Computed values

We ran HSE06 on r2SCAN+rVV10 geometries on a rutile-type TiO<sub>2</sub>–ZrO<sub>2</sub> superlattice with (001) interfaces (3 and 1 cation planes in turn, stress-free, space group Imma) (remark: not checked against measurements) and found that its calculated electronic band gap is 3.69 eV.
When an O atom (bonded to 3 In; to 4 In without the defect; 3.77 Å from the defect) at interstitial H (charge -1; as a hydroxyl; nearest metals In at 2.6 Å, In at 2.6 Å, In at 2.6 Å, In at 2.8 Å and In at 3.1 Å) in amorphous In-Ga oxide (In:Ga = 3:1) is calculated with r2SCAN meta-GGA (remark: not checked against measurements; a learned potential made the glass; it may ionize in a larger cell; metals trap two of the electrons, and in HSE06 such forms are almost never as stable as charge +1; includes a lasting rearrangement of the glass; without the cell's charged background, about 0.2 eV higher per unit of positive charge; with the core hole its sign may differ), the initial-state ΔBE(O 1s) vs. the O mean in the defect-free film is -0.01 eV and the O 1s binding energy shift in the initial-state approximation, relative to the same atom without the defect is -0.42 eV.
When Si2Cl6 adsorbed on bare α-quartz SiO2(0001), closed by siloxane bridges (coverage 0.70 per nm², intact) is calculated with rev-vdW-DF2//r2SCAN+rVV10 (remark: not checked against measurements), the binding energy to the surface (negative if bound) is -0.38 eV.
We ran rev-vdW-DF2//r2SCAN+rVV10 on the reaction O(surface) + 1/2 S2(g) → S(surface) + 1/2 O2(g) on initially bare bixbyite In2O3(111), after replacing 5.1 O per nm² by S (1.78 nm² cell) (remark: not checked against measurements) and found that its ΔE<sub>r</sub> averaged over coverage from 0 to this value is 0.68 eV.
When Ge migration by the interstitial mechanism in anatase TiO2 (space group I41/amd) (path: the lowest for long-range travel, charge +4) is calculated with DFT (PBEsol) (remark: not checked against measurements), the lowest eigenvalue of the saddle-point elastic dipole tensor relative to the orientation-averaged ground state (positive for lattice expansion) is -3.8 eV, the second-largest eigenvalue of the migration dipole tensor P<sub>sad</sub> − ⟨P<sub>gs</sub>⟩, ground state averaged over its orientations, positive sign for dilation is -1.4 eV and the largest principal value of the saddle-point elastic dipole tensor relative to the orientationally averaged ground-state dipole tensor (positive for lattice expansion) is 2.8 eV.
When KTaO<sub>3</sub> perovskite (stress-free, space group Pm-3m, pseudocubic axes a ≤ b ≤ c) is calculated with DFT-LDA (remark: the same calculation in PBEsol on the r2SCAN+rVV10 structure missed its lab check), the high-frequency dielectric constant along a is 5.48, the ion-clamped dielectric constant along b is 5.48 and the cc component of the high-frequency dielectric tensor ε<sub>∞</sub> is 5.48.
When Sr-site-substituted SrTiO<sub>3</sub> in the perovskite structure (4 Ca per 8 f.u.) (model: one quasi-random cell, film orientation: (111), biaxial strain: 0%, space group: P1) is calculated with r2SCAN+rVV10 (remark: not checked against measurements), the mean strontium–ligand distance is 2.678 Å, the length of the shortest bond to any strontium atom is 2.460 Å, the effective co-ordination number of strontium is 10.3, the largest Sr displacement magnitude u<sub>max</sub> from ideal positions is 0.15 Å, the mean calcium–ligand distance is 2.512 Å and the length of the shortest bond to any calcium atom is 2.367 Å.
We ran ωB97X-D3(BJ) on gaseous Si2H6⁻ (doublet, anion of: disilane) (remark: the ion is at best metastable) and found that its Hirshfeld charge of the central Si atom is -0.09 e, its Hirshfeld charge of the least positive terminal H on the central Si is -0.16 e, its highest Hirshfeld charge on a terminal H atom bonded to the central Si is -0.13 e, its Hirshfeld (stockholder) charge q on the silyl ligand is -0.50 e, its Hirshfeld spin population on the central Si atom is 0.38 and its min ρ<sub>spin</sub>(terminal H on central Si, Hirshfeld) is 0.01.
We ran r2SCAN-D4//ωB97X-D3(BJ) on the bimolecular gas-phase addition step N<sub>2</sub>H<sub>4</sub> + MoOF<sub>4</sub> → Mo(NH<sub>2</sub>NH)(OH)F<sub>4</sub> (remark: not checked against measurements) and found that its enthalpy change from reactants to products at 298 K is -21.9 kJ/mol.
When the model's only O atom bonded to two Hf and two In in the amorphous HfO2 in a stack of HfO<sub>2</sub>-covered, indium-terminated InP(001) is calculated with PBEsol on HSE06 geometries (remark: atoms' shifts narrowly missed their lab check; one small model of the interface), the initial-state O 1s binding energy minus the mean value inside amorphous HfO<sub>2</sub> is 0.74 eV.
We ran r2SCAN-D4//PBE0-D3(BJ) on the gas-phase reaction InEt3 → InHEt2 + C2H4 (remark: not checked against measurements) and found that its enthalpy of activation at 298 K (one step) is 122.8 kJ/mol.
We ran HSE06 on r2SCAN+rVV10 geometries on Si_Hf at the 180° domain wall on (010) in polar orthorhombic HfO<sub>2</sub> (space group Pca2_1) (with the tetragonal pattern reversed and the polar layers in register, which is locally Pbca, at +1% biaxial strain across the polar axis, charge 0, defect at (0, 0, 0) of the non-polar parent's cell, one defect per 53 Å² of wall) (remark: not checked against measurements) and found that its defect–domain-wall binding energy (positive = attractive) is -0.005 eV and its abs(ΔE) between the two domains is 0.000 eV.
We ran HSE06 on r2SCAN+rVV10 geometries on antipolar orthorhombic (Pbca) Hf0.5Zr0.5O2 (stress-free, one quasi-random Hf16Zr16O64 cell) and found that its calculated electronic band gap is 5.67 eV.
When the gas-phase abstraction Ru(CH2CHCHCH2)(PhEt) + OH → Ru(cyclo[C(CH2CH2)CHCHCHCHCH])(CH2CHCHCH2) + H2O (PhEt: ethylbenzene) is calculated with r2SCAN-D4//ωB97X-D3(BJ) (remark: the same calculation in ωB97M-V missed its lab check on activation energies), the ΔH‡(298 K) relative to separated reactants on the doublet surface is -39.3 kJ/mol.
We ran HSE06 (relaxed in HSE06) on missing oxygen atom in amorphous In-Ga-Zn oxide with In, Ga and Zn in the atomic ratio 2:1:2 (remark: a learned potential made the glass; not checked against measurements; the RPA puts such levels lower in energy; leaves out sites that trap nothing; some of its traps are shallow in r2SCAN, and may ionise in a larger cell) and found that its σ of ε(+2/0) over sites is 0.39 eV, its σ of ε(+2/0) over sites, after any downhill hop at each charge is 0.39 eV and its site-to-site standard deviation of the ε(+2/0) charge-transition level, both charge states at the same site is 0.29 eV.
We ran r2SCAN + SOC on Hf4NiP (space group P4/mcc) (r2SCAN structure) and found that its Sharvin conductance per unit area through the (001) plane is 0.478 ×10¹⁵ S/m², its Sharvin conductance per unit area through the (100) plane is 0.324 ×10¹⁵ S/m², its Sharvin conductance per unit area through the (110) plane is 0.330 ×10¹⁵ S/m², its Sharvin conductance per unit area through the (101) plane is 0.435 ×10¹⁵ S/m² and its Sharvin conductance per unit area through the (111) plane is 0.413 ×10¹⁵ S/m².
We ran transition-state theory with Eckart tunneling on ωB97M-V//ωB97X-D3(BJ) on the gas-phase oxygen transfer WOF4 + CO → WF4 + CO2 (remark: this method missed its lab check on rates; part of the path wasn't followed, so the barrier may be higher; a far lower saddle may exist) and found that its log10 per-collision reaction probability (HPL, 100 °C) is -29.2, its log10 per-collision reaction probability (HPL, 200 °C) is -24.0, its log10 per-collision reaction probability (HPL, 300 °C) is -20.6 and its log10 per-collision reaction probability (HPL, 400 °C) is -18.1.
We ran LAK + Landauer transport on interstitial B at the (113) twin boundary in C54 TiSi2 (1.4 solute atoms per nm², with a the shortest axis and c the longest) (remark: the same calculation in r2SCAN missed its lab check on pure metals' clean boundaries; may not be converged) and found that its additional specific resistance due to the solute is 0.070 fΩ m², its areal resistance is 1.73 fΩ m², its average probability of electron reflection is 51.1 % and its area-normalised Landauer conductance, G/A is 0.2957 ×10¹⁵ S/m².
We ran HSE06 on r2SCAN geometries on an O atom (bonded to 4 In; 3.21 Å from the defect) at an O vacancy holding two H (charge 0; as two H on metals; the missing O was bonded to 2 In, 1 Ga and 1 Zn; nearest metals Ga at 1.7 Å, Zn at 2.1 Å, In at 2.5 Å, In at 2.8 Å and Ga at 2.9 Å) in reduced-density amorphous InGaZnO<sub>4</sub> (ρ = 5.53 g cm⁻³) (remark: such values missed their lab check; a learned potential made the glass) and found that its ¹⁷O NMR quadrupolar coupling parameter C_Q is 2.93 MHz.
When an isolated pair of neutral B and Os atoms (lowest electronic state found, head-on collision, by centre-of-mass energy) is calculated with scalar-relativistic MP2 (remark: not checked against measurements; lacks spin-orbit coupling, which matters here), the closest-approach distance at 1 eV is 1.342 Å, the closest-approach distance at 3 eV is 1.298 Å, the closest-approach distance at 10 eV is 1.192 Å, the closest-approach distance at 30 eV is 1.037 Å, the closest-approach distance at 100 eV is 0.818 Å and the closest-approach distance at 300 eV is 0.616 Å.
We ran r2SCAN+rVV10//rev-vdW-DF2 on AlI<sub>3</sub>* dissociation to AlI<sub>2</sub>* + I* on the RhAl(110) surface exposing both Al and Rh (remark: the same calculation in rev-vdW-DF2 missed its lab check; it probably has a faster way to split; no saddle, as the path falls straight to the products; the top lies below the separated reactants or products) and found that its forward barrier on the proposed reaction coordinate, measured from the adsorbed reactant is -0.15 eV and its peak energy of the proposed reaction pathway with respect to the gaseous reactant is -3.48 eV.
When the gas-phase dissociative ionization e⁻ + CH2FCH=CH2 → C2H3 + CH2F⁺ + 2 e⁻ (parent molecule: 3-fluoropropene) is calculated with B2GP-PLYP-D3(BJ)//ωB97X-D3(BJ) (remark: this method's mean absolute error is over its lab check's limit), the thermochemical threshold at 0 K is 13.28 eV.
We ran transition-state theory on r2SCAN+rVV10 (no better than guessing on published processes) on the initial uptake of tricarbonyl(2,3-dimethylbutadiene)ruthenium after the inhibitor acetic acid (100 Pa; a full layer wherever it stays) on bare Ru(0001) surface relative to amorphous SiO<sub>2</sub> with 4.1 OH nm⁻² (partial pressure of the precursor: 10 Pa) (remark: this method missed its lab check on sticking probabilities; first steps on ideal surfaces, not a film's selectivity; one patch of a glass that a learned potential made; the slab has a lower form; this approach missed its lab check on selectivity; uptake on Ru(0001) is rough; uptake on SiO2 may be too high) and found that its log10 of the relative uptake rate on Ru(0001) versus SiO<sub>2</sub> at 150 °C is -14.3 and its log10 of the relative uptake rate on Ru(0001) versus SiO<sub>2</sub> at 250 °C is -12.1.
When a pair of neutral Li and Ne atoms in vacuum (lowest of the calculated electronic states) is calculated with scalar-relativistic r2SCAN, the energy separation of the two lowest-lying electronic configurations found at an internuclear distance of 0.05 Å is 0.49 eV, the energy separation of the two lowest-lying electronic configurations found at an internuclear distance of 0.07 Å is 0.89 eV, the energy separation of the two lowest-lying electronic configurations found at an internuclear distance of 0.4 Å is 0.95 eV, the energy separation of the two lowest-lying electronic configurations found at an internuclear distance of 0.45 Å is 0.87 eV and the energy separation of the two lowest-lying electronic configurations found at an internuclear distance of 0.5 Å is 0.90 eV.